orthorhombic ordered ZrTa₀.₂₅Nb₀.₇₅N₂ in Amm2, neutral interstitial O atom (Oᵢ), vs. pure elements, 32 atoms/cell by optPBE-vdW (remark: doubtful: it includes the strain energy of another functional's geometry) → formation enthalpy -0.1 eV
orthorhombic Co₂NiCu₅ in Pmm2, neutral Cu vacancy (V(Cu)) (site 1 of 5), vs. pure elements, 32 atoms/cell by PBEsol → formation enthalpy 1.3 eV
Cd3ZnSSe3 in Pm, neutral Zn vacancy, 32-atom cell, from the pure elements by PET-OMAD-S (machine-learned potential) → formation enthalpy 3.2 eV
trigonal Y₃IrPd₂Al₃ in P31m, neutral Al-on-Y antisite (Al(Y)), vs. pure elements, 27 atoms/cell by MACE-MPA-0 (machine-learned potential) → formation enthalpy 1.1 eV
monoclinic Mg₆ZnAl in C2/m, neutral Mg vacancy (V(Mg)) (next to 2 Al, 8 Mg and 2 Zn), vs. pure elements, 32 atoms/cell by HSE06 (remark: doubtful: it includes the strain energy of another functional's geometry) → formation enthalpy 0.7 eV
W6IrCo in Pm-3, neutral Co-on-Ir antisite, 32-atom cell, from the pure elements by PBEsol → formation enthalpy 0.5 eV
monoclinic ordered InP₀.₆As₀.₂Sb₀.₂ in Cm, neutral interstitial O atom (Oᵢ), vs. pure elements, 30 atoms/cell by r²SCAN → formation enthalpy -1.5 eV
tetragonal LaVNiP₂ in I4̄m2, neutral P vacancy (Vac(P)), vs. pure elements, 25 atoms/cell by HSE06 (remark: doubtful: it includes the strain energy of another functional's geometry) → formation enthalpy 3.5 eV
tetragonal Sr₂CaAg₂ in P4/mbm, neutral Ca vacancy (V(Ca)), vs. pure elements, 30 atoms/cell by HSE06 (remark: doubtful: it includes the strain energy of another functional's geometry) → formation enthalpy 0.8 eV
tetragonal PtPd₆Ag in P4/mmm, neutral Pd vacancy (V(Pd)) (next to 2 Ag, 8 Pd and 2 Pt), vs. pure elements, 32 atoms/cell by PET-MAD-S 1.6 (machine-learned potential) → formation enthalpy 1.3 eV
tetragonal Zr₂Co₂Al in P4/mbm, neutral Al-on-Zr antisite (Al(Zr)), vs. pure elements, 30 atoms/cell by PBEsol → formation enthalpy 0.7 eV
rhombohedral BaRhCu₂ in R3m, neutral Rh vacancy (V(Rh)), vs. pure elements, 32 atoms/cell by PET-OMAD-S (machine-learned potential) → formation enthalpy 0.7 eV
GeNb2SiSb2 in P-4m2, neutral Ge interstitial, 24-atom cell, from the pure elements by optB86b-vdW (remark: doubtful: it includes the strain energy of another functional's geometry) → formation enthalpy 5.2 eV
Cd3Hg4ZnS8 in Pm, neutral Cu interstitial, 32-atom cell, from the pure elements by PET-OMAD-S (machine-learned potential) → formation enthalpy 0.9 eV
trigonal HfCu₈In₃ in P3m1, neutral In vacancy (V(In)) (next to 12 Cu and 4 In), vs. pure elements, 36 atoms/cell by PBEsol → formation enthalpy 0.5 eV
trigonal ordered TaW₀.₅Mo₀.₅S₄ in P3m1, neutral Mo-on-Ta antisite (Mo(Ta)) (site 1 of 2), vs. pure elements, 48 atoms/cell by PET-OMAD-S (machine-learned potential) (remark: doubtful: it includes the strain energy of another functional's geometry) → formation enthalpy 0.4 eV
monoclinic ordered InP₀.₅As₀.₅ in Cm, neutral As-on-P antisite (As(P)) (site 1 of 2), vs. pure elements, 32 atoms/cell by PBEsol → formation enthalpy 0.0 eV
tetragonal InSb₂O₄Br in P4/mmm, neutral Br vacancy (V(Br)), vs. pure elements, 32 atoms/cell by r²SCAN → formation enthalpy 2.8 eV
Ba5AuAg4 in P4/mmm, neutral Ba vacancy (site 1 of 3), 40-atom cell, from the pure elements by r²SCAN (remark: doubtful) → formation enthalpy 1.4 eV
triclinic Ag₄Al₃ in P1, neutral Ag vacancy (V(Ag)) (site 3 of 4), Al-rich limit, 28-atom supercell by SevenNet-l3i5 (machine-learned potential) → formation enthalpy 0.5 eV
trigonal ordered CdS₀.₃₇₅Se₀.₆₂₅ in P3m1, neutral Cd vacancy (V(Cd)) (site 5 of 8), vs. pure elements, 48 atoms/cell by LDA (remark: doubtful: it includes the strain energy of another functional's geometry) → formation enthalpy 3.7 eV
trigonal Sr₃Fe₂SnO₉ in P3̄, neutral Sr vacancy (V(Sr)) (site 2 of 2), vs. pure elements, 45 atoms/cell by r²SCAN → formation enthalpy 8.7 eV
MgV3O4F4 in Pm, neutral V vacancy (next to 6 O), 24-atom cell, from the pure elements by TPSS (remark: doubtful: it includes the strain energy of another functional's geometry) → formation enthalpy 3.6 eV
trigonal ordered Ga₀.₅Al₀.₅P in P3m1, neutral Al vacancy (V(Al)) (site 3 of 4), vs. pure elements, 48 atoms/cell by r²SCAN → formation enthalpy 5.4 eV
tetragonal ScZrTaO₆ in P4₂nm, neutral Zr-on-Ta antisite (Zr(Ta)), vs. pure elements, 36 atoms/cell by HSE06 (remark: doubtful: it includes the strain energy of another functional's geometry) → formation enthalpy 1.9 eV
triclinic Hf₂Zr₂SnS₁₀ in P1̄, neutral Sn-on-Zr antisite (Sn(Zr)), vs. pure elements, 30 atoms/cell by rVV10 → formation enthalpy 3.9 eV
orthorhombic Rb₂Ni₃S₄ in Fmmm, neutral S-on-Ni antisite (S(Ni)) (site 2 of 2), vs. pure elements, 36 atoms/cell by r²SCAN → formation enthalpy 2.4 eV
monoclinic Mg₂VO₃ in C2/m, neutral vanadium-on-Mg antisite, vs. pure elements, 48 atoms/cell by HSE06 (remark: doubtful: it includes the strain energy of another functional's geometry) → formation enthalpy 1.7 eV
tetragonal InN in I4/mmm, neutral N vacancy (V(N)), in-plane strain: -2.4% biaxial, plane: (001), cell size: 32 atoms, μ_In at the In-rich limit by PBEsol → formation enthalpy 1.8 eV
tetragonal Hf₃Ru₄Fe in P4/mmm, neutral Fe vacancy (V(Fe)), vs. pure elements, 32 atoms/cell by r²SCAN → formation enthalpy 2.9 eV
monoclinic K₂Se₅ in C2/m, neutral Se vacancy (V(Se)) (4-fold site), K-rich limit, 28-atom supercell by r²SCAN → formation enthalpy 0.1 eV
Hf3Cu2Zn3 in P-62m, neutral Cu-on-Zn antisite, 24-atom cell, from the pure elements by OFR2 (remark: doubtful: it includes the strain energy of another functional's geometry) → formation enthalpy 0.3 eV